| Compound | Symmetry | Case | Method | Result |
|---|---|---|---|---|
| InGaS3 | Cmc21 | Sn on In's site | r2SCAN+rVV10 with HSE06 band edges | emission FWHM at 300 K for hole capture in charge state 0 0.37 eV |
| hexagonal BN | - | neutral vacant nitrogen site, N-rich chemical potentials | r2SCAN+rVV10 | formation energy before relaxation 8.59 eV; ΔM_net 1 μ_B |